Simulation summary

Compound  Symmetry  Case  Functional  Remark  Result
SrZn2F6  C2/m  -  HSE06 hybrid DFT  -  minimum interatomic distance 1.971 Å
RbLiWO₄  #82  neutral oxygen monovacancy (V_O), 28-atom cell, from the pure elements  HSE06 hybrid DFT  doubtful: it includes the strain energy of another functional's geometry  E_f 4.88 eV
Zr₄TaN₄(001) surface  #87  9.2 Å film  HISS  -  calculated band gap E_g 0.00 eV
HgZnTe₂  #1  neutral tellurium monovacancy (V_Te) (site 2 of 6), 24-atom cell, from the pure elements  vdW-DF-cx  doubtful: it includes the strain energy of another functional's geometry  E_f 2.01 eV
Rh₄NiSi₂(0001) surface  #166  13.1 Å film  DFT (PBEsol)  -  workfunction 4.48 eV
Ti₂TaMo₆  #12  -  DFT (PBEsol)  -  electronic density of states near the Fermi level (within about 0.4 eV) 0.842 states/eV per atom
rhombohedral strontium uranate  -  sulfur on the oxygen site (S_O) (10-fold site), 3.57% S  HSE06 hybrid DFT  -  calculated largest energy gap near the Fermi level 3.130 eV; calculated E_LUMO − E_HOMO 3.130 eV
NbCoCuIn  #216  gallium on the cobalt site (Ga_Co), 1 in 8  r2SCAN+rVV10  -  calculated E_LUMO − E_HOMO 0.000 eV
TiVInC  #186  neutral carbon monovacancy (v_C), 32-atom cell  r2SCAN meta-GGA  -  spin polarization near the Fermi level 7.29 %; highest spin magnetic moment among all atomic sites 1.078 Bohr magnetons
As2Se3  P-3m1  sheet, 1 layer  r2SCAN+D3(BJ)  -  IP 5.44 eV
LaMnO3  Pnma  neutral Mn-on-La antisite, 40-atom cell, from the pure elements  DFT (PBEsol)  doubtful  E_f 5.93 eV
Ru₃PtGeSi₃  -  slab model of the (110) surface, about 11 Å thick, with Pb for the outermost Si  HISS  doubtful  electronic density of states near the Fermi level (within about 0.2 eV) 0.266 states/eV per atom
Sr₂Ag₂Ge(010) surface  #15  6.0 Å film  HSE06 hybrid DFT  -  workfunction 2.82 eV
V₃W₄C₂N₅  #156  silicon on the carbon site (Si_C) (site 1 of 2), 16.7% Si  mBEEF  -  electronic density of states near the Fermi level (within about 0.4 eV) 0.306 states/eV per atom
LaFeCoB₂(100) surface  #119  7.3 Å film  HSE06 hybrid DFT  doubtful: it includes the strain energy of another functional's geometry  specific surface energy 2.49 J/m^2
VWMoMn  #216  titanium on the vanadium site (Ti_V), 1 in 8  r2SCAN meta-GGA  doubtful: the cells may be in different spin or electronic states, so their differences needn't come from the stated change  substitutional energy -1.38 eV
Y₄SnSiS₂  #119  -  r2SCAN meta-GGA  -  calculated band gap E_g 0.00 eV
Ni5Zn2As  I4/mmm  (100) surface, 3.6 Å film  DFT-LDA  -  electronic density of states near the Fermi level (within about 0.2 eV) 1.088 states/eV per atom
Sc₂IrCu  #225  zirconium on the scandium site (Zr_Sc), 1 in 16  PET-OMat-S (machine-learned potential)  -  substitutional energy 0.20 eV
ScInGaN₃  #9  titanium on the scandium site (Ti_Sc), 1 in 6  DFT (PBEsol)  -  substitutional energy 1.16 eV
Sc₆Al₂PO₁₁  #1  far pair  DFT (PBEsol)  doubtful: the reference from which the result counts may be unsound  pair binding energy (negative = bound) 0.010 eV
Ba₅Se₄Te  #87  -  HSE06 hybrid DFT  -  calculated band gap E_g 2.68 eV
famatinite Cu₃SbS₄  #121  rhenium on the copper site (Re_Cu) (site 1 of 2), 1 in 12  HSE06 hybrid DFT  doubtful: it includes the strain energy of another functional's geometry  substitutional energy 2.28 eV
1T-hafnium ditelluride  -  magnesium on the hafnium site (Mg_Hf), 1 in 9  HSE12  -  electronic density of states near the Fermi level (within about 0.4 eV) 0.237 states/eV per atom
CdHg₂ZnTe₄  #111  magnesium on the zinc site (Mg_Zn), 1 in 4  HISS  -  calculated largest energy gap near the Fermi level 1.255 eV; calculated E_LUMO − E_HOMO 1.255 eV
NaScGe₂O₆ pyroxene(001) surface  -  5.3 Å film  HISS  -  calculated band gap E_g 4.81 eV
WB4  P63/mmc  neutral H interstitial, 40-atom cell  r2SCAN meta-GGA  -  electronic density of states near the Fermi level (within about 0.4 eV) 0.089 states/eV per atom
BaAs₂Te₂Se₆(110) surface  #2  4.3 Å film  DFT (PBEsol)  -  IP 4.68 eV
Ba₈Pd₄Te₃S  #12  -  HSE06 hybrid DFT  -  formation enthalpy -1.27 eV per atom
CaIn₂PbBr₆  #146  neutral antisite bromine on the indium sublattice (Br_In) (site 2 of 2), 30-atom cell  HSE06 hybrid DFT  -  calculated E_LUMO − E_HOMO 1.828 eV
Ca₄Au₅Si₃  #8  neutral silicon monovacancy (V_Si) (site 1 of 3), 36-atom cell, from the pure elements  DFT (PBEsol)  -  E_f 1.58 eV
RhPt₂  #139  -  r2SCAN meta-GGA  -  lattice parameter a 2.754 Å; cell length c 11.68 Å